DFT results

When amorphous Ge28Te48Se24 is calculated with r2SCAN+rVV10 (remark: a learned potential made the glass), the mean Born charge (Ge) is 2.31 e, the mean Born charge (Se) is -1.56 e and the mean Born charge (Te) is -0.55 e.
When amorphous Fe81B14Co5 is calculated with r2SCAN (remark: a learned potential made the glass; this method failed its lab check), the vibrational thermal conductivity at 300 K is 0.99 W/(m K).
When amorphous Si85Ca15 oxide is calculated with r2SCAN+rVV10 (remark: a learned potential made the glass; this method failed its lab check; its conductivities tend to be low), the Allen-Feldman thermal conductivity (600 K) is 1.07 W/(m K).
We ran r2SCAN+rVV10 on 74.1HfO<sub>2</sub>–20.1ZrO<sub>2</sub>–5.8Nb<sub>2</sub>O<sub>5</sub> glass (mol%) (remark: a learned potential made the glass; this method failed its lab check; its conductivities tend to be low) and found that its Allen-Feldman thermal conductivity (600 K) is 1.06 W/(m K).